Calculated properties

When a metal with a share of the trapped electrons at an O vacancy (charge 0) in amorphous indium-gallium oxide (3:1 In:Ga) is calculated with LAK on r2SCAN geometries (remark: such values missed their lab check, which had only other elements; a learned potential made the glass; some sites may ionize in a larger cell; some sites aren't minima in HSE06; some sites include a lasting rearrangement of the glass), the mean magnitude of the ¹¹⁵In quadrupolar coupling constant C_Q over the 5 sites coordinated by 5 O is 195 MHz.